bond-breaking step Rh(CH₂CHCH₂)(CO)₂* → Rh(CH₂CHCH)(CO)₂* + H* on oxygen-precovered rhodium (111), 7.9 O nm⁻², periodic surface cell of 1.01 square nanometres; RPBE//rev-vdW-DF2 (remark: the layer rearranges into a higher form than its reference, and a lower one may exist; the barrier may be too high, as the path starts above the reactants' lowest state; the search may have missed a lower arrangement of the layer); Ea from the adsorbed reactant: 1.78 eV
non-crystalline Ga-Zn oxide of metal composition Ga:Zn = 2:1, O atom (bonded to 1 Ga and 2 Zn; 3.36 Å from the defect) at interstitial H (charge -1; as H on metal; nearest metals Ga at 1.6 Å, Ga at 2.7 Å, Zn at 2.8 Å, Zn at 3.0 Å and Ga at 3.0 Å); HSE06 on r2SCAN geometries (remark: such values missed their lab check; a learned potential made the glass; usually not the lowest form at this charge; includes a lasting rearrangement of the glass); ¹⁷O quadrupolar coupling constant C_Q: 5.33 MHz
near-interface N dangling bond with two Si back bonds for Si₃N₄ on polar-oriented GaN, 3.3 Å into the amorphous Si3N4 from interface 2, the N face, (000-1), of GaN against Si3N4, total charge 0, reaction: N• + H2 → N-H + H; r²SCAN (remark: one path at one site in one model; not checked against measurements); reaction energy from isolated reactants to isolated products: 0.41 eV
Al-segregated Ru(0001)/3C-SiC(111) coincidence interface, Si-terminated, solute coverage 1 atom per 0.76 nm², 4:3 coincidence cell, 30° rotation, SiC strained 1.4% and 1.4%; r²SCAN (remark: not checked against measurements; an idealized interface, with no sites tried inside the SiC; a lower, rearranged form on a fracture surface isn't counted); solute free-surface segregation energy, Ru fracture surface vs bulk Ru substitutional site (negative if favourable): -1.05 eV
c-In₂O₃, C_O–Ti_In, charge +2, spin 1/2, on the In site with 6 O at a mean 2.19 Å, about C1 symmetry, nucleus: In with 5 O at 2.12 to 2.16 Å, 3.46 Å from the atom with the most spin; HSE (remark: the isotropic part lacks core polarization); indium-115 isotropic HFC constant: 40.1 MHz; axial hyperfine parameter b for indium-115 (with A∥ = a + 2b): 3.03 MHz
hydroxylated (-111) surface of monoclinic HfO₂ (2.3 terminal OH/nm², 2.3 bridging OH/nm², 2.3 H₂O/nm²), S atom (in SH; bonded to H, and to Hf of the surface; accepting 2 H bonds from O) of reacted H2S (split into SH (on Hf) and H (on O)), adsorbed at an areal density of 0.76/nm²; HSE06 ΔSCF on r2SCAN+rVV10 geometries (remark: its lab check passed, but had no case like this; other products may be lower); S 2p3/2 binding energy (referenced to the vacuum level of the adsorbate-free surface, calibrated to one measured line): 166.34 eV
2H-AlN, Hf_Al–V_N, charge -1, spin 1/2, about C1 symmetry, nucleus: Al with 3 N at 1.93 to 1.96 Å, 2.84 Å from the atom with the most spin; PBEsol on HSE06 geometries (remark: the isotropic part lacks core polarization); ²⁷Al isotropic hyperfine coupling constant: 182 MHz; axial part b of the aluminum-27 hyperfine interaction (A∥ = A_iso + 2b): 12.7 MHz
reaction [La(C₂H₄NO₂)(H₂O)₈]²⁺ ⇌ [La(C₂H₄NO₂)(OH)(H₂O)₇]⁺ + H⁺ in aqueous solution, ligand, in any protonation state: glycinate; LC-ωPBE-D3(BJ)/SMD//B3LYP-D4 with no outer waters and a literature proton hydration energy (remark: the same calculation in ωB97M-V/SMD missed its lab check; the method's mean absolute error on like measurements is 4.1 log units); acid dissociation exponent at 25 °C: 14.1
SiO₂/4H-SiC(1-100) interface, interstitial H (charge +1; 1.3 Å into the amorphous SiO2 from the interface; nearest its centre are H at 0.0 Å, O at 1.0 Å and O at 1.5 Å) in a stack; PBEsol on HSE06 geometries (remark: atoms' shifts narrowly missed their lab check; one small model of the interface); defect-induced O 1s core-level binding-energy shift without final-state effects, for an individual atom 1.0 Å from the defect centre: 2.56 eV; defect-induced O 1s core-level binding-energy shift without final-state effects, for an individual atom 1.5 Å from the defect centre: 1.66 eV; defect-induced Si 2p core-level binding-energy shift without final-state effects, for an individual atom 2.3 Å from the defect centre: 1.06 eV; defect-induced Si 2p core-level binding-energy shift without final-state effects, for an individual atom 2.5 Å from the defect centre: 1.03 eV; defect-induced Si 2p core-level binding-energy shift without final-state effects, for an individual atom 2.6 Å from the defect centre: 0.91 eV; defect-induced O 1s core-level binding-energy shift without final-state effects, for an individual atom 2.6 Å from the defect centre: 0.82 eV
MgO (Fm-3m), B on Mg's site next to Na on Mg's site, charge -1, Cs symmetry, atom: the defect's Na, with 6 O and 1 B as neighbours; r²SCAN; largest wavenumber from the one-atom partial Hessian (rest of the lattice frozen): 391 cm^-1; ν̃_E (intermediate-stiffness axis, all other atoms fixed): 355 cm^-1; Einstein wavenumber along the softest principal axis (all other atoms fixed): 319 cm^-1
the reaction CH2C(CH)N* → CH2CN* + CH* on Al/Cu-terminated η2-CuAl(001) (axes b < c < a); r2SCAN+rVV10//rev-vdW-DF2 (remark: the same calculation in rev-vdW-DF2 missed its lab check; the surface itself rearranges); Ea from the adsorbed reactant: 1.35 eV
diamond cubic Si (Fd-3m), S on Si's site next to interstitial O, net spin 0 μB at charge +2 and 1 μB at charge +1; DD-r2SCAN (remark: such values missed their lab check); lattice relaxation energy in charge state +2, starting from the relaxed structure of charge state +1: 0.24 eV; Huang–Rhys factor on the q = +2 potential energy surface, starting from the q = +1 structure: 10; accepting-mode phonon energy ħΩ for charge state +2, along the +2/+1 configuration coordinate: 23 meV; lattice relaxation energy in charge state +1, starting from the relaxed structure of charge state +2: 0.16 eV; Huang–Rhys factor on the q = +1 potential energy surface, starting from the q = +2 structure: 8.0; accepting-mode phonon energy ħΩ for charge state +1, along the +2/+1 configuration coordinate: 20 meV
non-crystalline In-Ga oxide of metal composition In:Ga = 2:1, O atom (neighbours Ga at 2.03 Å (which has 5 O), In at 2.08 Å (4 O), In at 2.14 Å (6 O); 2.39 Å from the defect) at an O vacancy (charge +2; the missing O was bonded to 4 In; nearest metals In at 2.2 Å, In at 2.4 Å, In at 2.6 Å, In at 2.7 Å and In at 3.5 Å); r2SCAN ΔSCF (remark: not checked against measurements; a learned potential made the glass; without the cell's charged background, about 0.2 eV higher per unit of positive charge); O 1s chemical shift in binding energy, referenced to the average of all O sites in the defect-free film: -0.17 eV
non-crystalline In-Zn oxide of metal composition In:Zn = 5:1, In atom (bonded to 6 O at 2.12 to 2.36 Å), sample 3, generated by quenching, no defect introduced; r²SCAN (remark: such values missed their lab check, which had only other elements; a learned potential made the glass; the sign means little, as η is near 1); QCC C_Q for In-115: 94 MHz; electric field gradient asymmetry parameter: 0.93
non-crystalline In–Ga–Zn oxide with [In]:[Ga]:[Zn] = 2:3:1, In atom (with a share of the trapped electrons; neighbours O at 2.21, 2.26, 2.50 and 2.52 Å; nearest metal In at 2.91 Å; 2.82 Å from the defect) at interstitial H (charge -1; as a hydroxyl; nearest metals Ga at 2.3 Å, Ga at 2.3 Å, Ga at 2.7 Å, In at 2.8 Å and In at 2.9 Å); HSE06 on r2SCAN geometries (remark: such values missed their lab check, which had only other elements; a learned potential made the glass; metals trap two of the electrons, and in HSE06 such forms are almost never as stable as charge +1); QCC C_Q for In-115: -349 MHz; electric field gradient asymmetry parameter: 0.14
gas-phase abstraction reaction between Hf(N(CH₃)₂)4 and OH producing Hf(CH₃NCH₂)(N(CH₃)₂)3 plus H₂O; ωB97X-D3(BJ); net atomic charge of Hf in the first product by Hirshfeld partitioning: 0.71 e; d(O–H) of the new bond in the second product: 0.96 Å; O-H Mayer BO (bond formed, product 2): 1.00; Hirshfeld (stockholder) charge on the second product's O atom: -0.33 e
excess Ru atom in non-crystalline WO₃, ensemble mean over amorphous models, lowest-energy site in each; HSE06 on r2SCAN geometries (remark: not checked against measurements; a learned potential made the glass; charge or spin leaves the guest in some cells; an electronic state is unsure; this method may prefer other sites; inside a band); donor level (+1/0) above Ev: 3.93 eV
gaseous MnCp(CO)(NCMe)⁺, sextet, cation of: (acetonitrile)(carbonyl)(cyclopentadienyl)manganese; ωB97X-D3(BJ) (remark: a ground state's spin is unsure); Hirshfeld Nα − Nβ for the carbonyl ligand: 0.07; Hirshfeld group spin density on acetonitrile (MeCN): 0.10
the gas-phase abstraction Ti(N(CH3)2)2Cl2 + H → Ti(CH3NCH2)(N(CH3)2)Cl2 + H2; ωB97M-V//ωB97X-D3(BJ); Eckart tunneling correction factor for the highest transition state at 100 °C: 3.3; Eckart tunneling correction factor for the highest transition state at 200 °C: 2.1; Eckart tunneling correction factor for the highest transition state at 300 °C: 1.6; Eckart tunneling correction factor for the highest transition state at 400 °C: 1.4
non-crystalline In–Ga–Zn oxide with [In]:[Ga]:[Zn] = 1:3:2, Zn atom (bonded to 5 O at 1.95 to 2.26 Å), sample 6, generated by quenching, no defect introduced; r²SCAN (remark: such values missed their lab check; a learned potential made the glass); C_Q (e²qQ/h) of ⁶⁷Zn: 20.6 MHz; electric field gradient asymmetry parameter: 0.56
V_Si near the interface of Si₀.₇₅Ge₀.₂₅ grown pseudomorphically on Si(001), in the Si₀.₇₅Ge₀.₂₅, 3.4 Å away from interface 1; HSE (remark: one site in one model; shallow levels aren't counted; a nearby site is lower; a lower state of another sort isn't counted); stable charge state at the VBM of Si₀.₇₅Ge₀.₂₅: 0.00 e; most stable defect charge when the Fermi energy is at the bottom of the Si₀.₇₅Ge₀.₂₅ conduction band: -2 e
alpha-Bi₂Se₃, Ptᵢ center; HSE (remark: a lower state may be missing; spin-orbit coupling matters here, and is left out; less sure for a partly filled d or f shell; this method missed its lab check); transition level (+2/0) above Ev: 0.44 eV; transition level (+2/0) below Ec: 0.40 eV
the aqueous equilibrium [Hg(C3H3O4)(H2O)4]⁺ ⇌ [Hg(C3H3O4)(OH)(H2O)2] + H2O + H⁺, ligand, in any protonation state: malonate; PBE0-D3(BJ)/SMD//B3LYP-D4 with no outer waters and a literature proton hydration energy (remark: the same calculation in ωB97M-V/SMD missed its lab check; the method's mean absolute error on like measurements is 4.1 log units); acid dissociation exponent at 25 °C: -1.8
clean Ir(111) surface, surface Ir atom (bonded to 9 Ir, and to Cl of the adsorbate; 0.1 Å above the adsorbate-free surface's top heavy atom; one of 2 alike) beside intact adsorbed InCl3, adsorbed at an areal density of 0.98/nm²; RPBE ΔSCF on r2SCAN+rVV10 geometries (remark: its lab check passed, but had no case like this; at best metastable, as a reacted form is lower); Ir 4f7/2 core-level binding energy (CLBE, Fermi-level reference, aligned to one measured peak): 60.60 eV; Ir 4f7/2 core-level shift with respect to the substrate line: -0.20 eV
titanium silicide TiSi₂ (Cmcm, no. 63), Mo in solid solution, Δμi ≤ 0 and vacancy E_f ≥ 0 as the only bounds on the rich limits, no limits from other compounds; PBEsol on r2SCAN geometries (remark: not checked against measurements); equilibrium interstitial diffusion activation energy Q in the Ti-rich limit, measured from its lowest-energy site: 5.46 eV; equilibrium interstitial diffusion activation energy Q in the Si-rich limit, measured from its lowest-energy site: 6.73 eV
non-crystalline In–Ga–Zn oxide with [In]:[Ga]:[Zn] = 2:1:1, In atom (bonded to 6 O at 2.04 to 2.53 Å), sample 8, generated by quenching, no defect introduced; r²SCAN (remark: such values missed their lab check, which had only other elements; a learned potential made the glass); QCC C_Q for In-115: -261 MHz; electric field gradient asymmetry parameter: 0.72
one nitrogen atom introduced into the amorphous Ir₄₅Ta₅₅ structure, one supercell, lowest-energy site, neighbors Ta 2.07, Ta 2.08, Ta 2.16, Ta 2.21, Ta 2.29, Ta 2.42 Å, no zero-point energy; RPBE on rescaled r2SCAN geometries (remark: not checked against measurements; a learned potential made the glass); solution energy per atom at the energetically most favourable site, relative to N₂(g): -1.54 eV
reaction Sc(Me-amd)Cp2* → Sc(cyclo[CCHCHCHCH])(Me-amd)(Cp)* + H* on Al/Sc-terminated Al3Sc(111) precovered with 3.4 C2H5 per nm², 2.03 nm² cell, Me-amd: N,N'-dimethylacetamidinate; harmonic transition-state theory on r2SCAN+rVV10//rev-vdW-DF2 (remark: the same calculation in rev-vdW-DF2 missed its lab check on clean surfaces' barriers; may be too fast, as any rise to the separated fragments isn't counted); base-10 logarithm of the forward reaction rate constant in s⁻¹ at 200 °C: 0.3; base-10 logarithm of the forward reaction rate constant in s⁻¹ at 300 °C: 2.7; base-10 logarithm of the forward reaction rate constant in s⁻¹ at 400 °C: 4.4; log10 of the reactive sticking coefficient at 300 °C, neglecting site blocking by the layer: -9.7
N₂OSi₂ (Cmc2₁, no. 36), Mn_Si center, charge 0, spin 3/2, about C1 symmetry, nucleus: Si with 1 O at 1.62 Å and 3 N at 1.72 to 1.73 Å, 2.97 Å from the atom with the most spin; r2SCAN on HSE06 geometries (remark: the isotropic part lacks core polarization); A_iso(²⁹Si): -8.24 MHz; ²⁹Si dipolar hyperfine coupling T (A∥ = a_iso + 2T): -0.87 MHz
Sc-Al compound ScAl (Pm-3m, no. 221), Os_Sc center; RPBE on r2SCAN geometries (remark: not checked against measurements); solution energy of Os relative to bulk Os and bulk Sc: 0.96 eV
the product complex of the gas-phase ligand exchange Rh(C2H4)2(acac) + SiH2Cl2 → Rh(C2H4)2Cl + SiH2ClOC(CH3)(CHC(CH3)(O)), singlet; acac: acetylacetonate; ωB97X-D3(BJ); d(Rh–O) for the bond broken by the reaction: 3.40 Å; Mayer bond order for the rhodium–oxygen bond that undergoes cleavage in the reaction: 0.00; d(Si–Cl) for the bond broken by the reaction: 3.32 Å; Mayer bond order for the silicon–chlorine bond that undergoes cleavage in the reaction: 0.07; d(Rh–Cl) for the bond formed by the reaction: 2.35 Å; MBO of the Rh–Cl bond that forms in the reaction: 0.66
hydroxylated monoclinic ZrO₂(001), with 7.5 bridging OH per nm², reaction O-H* + O-Ta(NMe2)4* → (O)2Ta(NMe2)3* + HNMe2 (later ligand exchange; following O-H* + Ta(NMe2)5 → O-Ta(NMe2)4* + HNMe2; the grafted Ta is bonded to two O of the surface), computational cell spanning 1.07 nm^2; r2SCAN+rVV10 (remark: so low a frequency is only rough); lower bound on the imaginary frequency of the transition state: 47 cm^-1